DFT results

Formula	Case	Theory	Remark	G(product complex) − G(separated reactants) at 25 °C [kJ/mol]
HF-assisted Si-O hydrolysis step in aqueous etching of SiO2 (modeled by the Si(OSiH3)(OH)2-OSiH3 cluster)	associative pathway, 3 additional explicit waters, etchant concentration 1 mol/L	LC-ωPBE-D3(BJ)/SMD//B3LYP-D4	this method missed its lab check	40.1